hexagonal MoHfN2 (space group P-6m2, #187)
functional: r2SCAN meta-GGA
volume per atom: 10.9 Å³/atom

tetragonal Pt3CoFe4 (space group I4/mmm, #139)
functional: DFT (PBEsol)
volume per atom: 12.8 Å³/atom

orthorhombic Zr5CN4 (space group Immm, #71)
functional: r2SCAN meta-GGA
volume per atom: 12.3 Å³/atom

monoclinic MnCu4Te3Se (space group Cm, #8)
functional: DFT (PBEsol)
volume per atom: 21.4 Å³/atom

orthorhombic SnScGe2 (space group Cmcm, #63)
functional: PET-MAD-S 1.6 (machine-learned potential)
volume per atom: 20.7 Å³/atom

monoclinic Zn2SrF6 (space group C2/m, #12)
functional: r2SCAN meta-GGA
volume per atom: 14.6 Å³/atom

orthorhombic NbTiHfSi6 (space group Imm2, #44)
functional: DFT (PBEsol)
volume per atom: 14.7 Å³/atom

Ag2Cu3 (space group R-3m)
functional: EAM (force field)
volume per atom: 14.1 Å³/atom